Crystal	Case	Method	Remark	Result
θ-TaN(0001), with a full layer of NH in the places of the next N	surface Ta atom (bonded to 6 N; 4.1 Å below the surface's top heavy atom; one of 12 alike)	r²SCAN ΔSCF on r²SCAN+rVV10 geometries	its lab check passed, but had no case like this; an idealized termination; the slab is probably too thin, so it may be 0.4 eV off	Ta 4f7/2 chemical shift referenced to the substrate's own Ta 4f7/2 line -0.55 eV; ΔBE_initial(Ta 4f7/2) vs. substrate peak -0.43 eV; final-state relaxation term in BE(Ta 4f7/2) − BE(substrate Ta 4f7/2) -0.12 eV
α-cristobalite SiO2(101) with 2.4 OSiMe3 and 2.4 OH per nm²	Ta atom (bonded to 5 Cl, and to O of the surface) of intact adsorbed TaCl5, coverage 0.61 per nm²	r²SCAN ΔSCF on r²SCAN+rVV10 geometries	not checked against measurements; one of several forms of this termination; less sure, as electrons probably drifted into a level that the hole pulls down; less sure for a transition metal in a compound	ΔEB(Ta 4f7/2) relative to Ta bound to 5 Cl in TaCl5(g) -1.66 eV; final-state effect on the Ta 4f7/2 core-electron binding energy shift from Ta bonded to 5 Cl in gaseous TaCl5 -0.98 eV
Si(100)-(2×1) slab with one OH at the same end of every dimer in a row and one H at the opposite end	Ta atom (bonded to 5 N, and to O of the surface) of intact adsorbed Ta(NMe2)5, coverage 0.85 per nm²	HSE06 ΔSCF on r²SCAN+rVV10 geometries	not checked against measurements; less sure for a transition metal in a compound	core-level Ta 4f7/2 binding-energy shift (relative to Ta bonded to 5 N in gaseous Ta(NMe2)5) -0.42 eV
Ir(111) (clean surface)	Ta atom (bonded to 5 N, and to 2 Ir of the surface) of intact adsorbed Ta(NMe2)5, coverage 0.98 per nm²	RPBE ΔSCF on r²SCAN+rVV10 geometries	not checked against measurements; partly dissociated, with a bond stretched by over 18%; less sure for a transition metal in a compound	core-level Ta 4f7/2 binding-energy shift (relative to Ta bonded to 5 N in gaseous Ta(NMe2)5, after adding the adsorbate-free surface's work function) 0.49 eV
hydroxylated α-Al2O3(0001) (15.3 bridging OH/nm²)	Ta atom (bonded to 5 F, and to O of the surface) of intact adsorbed TaF5, coverage 0.73 per nm²	HSE06 ΔSCF on r²SCAN+rVV10 geometries	not checked against measurements; a bond of the surface opens; less sure, as electrons probably drifted into a level that the hole pulls down; less sure for a transition metal in a compound	ΔEB(Ta 4f7/2) relative to Ta bound to 5 F in TaF5(g) -3.16 eV
(0001) face of ruthenium with 25% of its hcp hollows filled by oxygen in a 2×2 superstructure	Ta atom (bonded to 5 F, and to O of the surface) of intact adsorbed TaF5, coverage 0.99 per nm²	PBEsol ΔSCF on r²SCAN+rVV10 geometries	not checked against measurements; less sure for a transition metal in a compound	shift in Ta 4f7/2 core ionisation energy (binding energy plus adsorbate-free surface work function) relative to tantalum attached to 5 F in TaF5 gas -4.00 eV
Mo(110), with half a layer of O in threefold hollows (2×1)	Ta atom (in C8H24N4Ta; bonded to 4 N, and to 2 O of the surface) of reacted Ta(NMe2)5 (split into C8H24N4Ta (on Mo and O) and C2H6N (on Mo)), coverage 0.89 per nm²	r²SCAN ΔSCF on r²SCAN+rVV10 geometries	not checked against measurements; other products may be lower; less sure for a transition metal in a compound	core-level Ta 4f7/2 binding-energy shift (relative to Ta bonded to 5 N in gaseous Ta(NMe2)5, after adding the adsorbate-free surface's work function) 0.97 eV; initial-state part of the Ta 4f7/2 shift (relative to Ta bonded to 5 N in gaseous Ta(NMe2)5, after adding the adsorbate-free surface's work function) 3.01 eV; final-state (screening) part of the Ta 4f7/2 shift (relative to Ta bonded to 5 N in gaseous Ta(NMe2)5, after adding the adsorbate-free surface's work function) -2.04 eV